In the lab, unstrained GaN (hexagonal, P63mc) shows a band gap of 3.4 eV. Calculations on wurtzite GaN in P63mc (+2.4% uniaxial strain along [1-100], other dimensions held) with HSE06 yield a calculated smallest direct gap of 2.974 eV.

Calculations on scandium digermanide in Cmcm, #63 (+1% equibiaxial strain in (001)) with r2SCAN yield a lowest q = 0 optical phonon frequency ν_opt (minus sign if imaginary) of 83.73 cm⁻¹.

In the lab, unstrained Se (trigonal, P3121) shows a highest zone-centre phonon of 29.5 meV (A1 mode, Raman). Calculations on gray selenium (+1.5% equibiaxial strain in (0001)) with r²SCAN+D3(BJ) (remark: without LO-TO splitting) yield a highest phonon wavenumber at q = 0 (without LO–TO splitting) of 239 cm⁻¹.

With PET-MAD-S 1.6 (machine-learned potential), we obtain for ordered Rb1.5K0.5Te in P-4m2, #115 a formation energy per atom of -1.23 eV/atom.

Calculations on NbRu3 in I4/mmm, #139 with LAK (remark: doubtful: it includes the strain energy of another functional's geometry) yield a formation energy per atom of -0.08 eV/atom.

With PBEsol, we obtain for Mg3RhCu2 in P-3m1 a lowest q = 0 optical phonon frequency ν_opt (minus sign if imaginary) of 91.59 cm⁻¹, an ab-plane electron-phonon resistivity at room temperature of 7.962 μΩ·cm, a phonon contribution to the c-axis resistivity at room temperature of 7.467 μΩ·cm, an electron-phonon coupling constant λ of 0.291 and an electronic mean free path ℓ at room temperature of 12.25 nm.

Calculations on In3AsS3 in Cm, #8 (+4.5% strain applied along the [001] axis) with PBEsol yield an average volume per atom of 28.3 Å3/atom.

Calculations on Sr2SeH2 in I4/mmm, #139 with LDA yield a formation energy per atom of -1.23 eV/atom.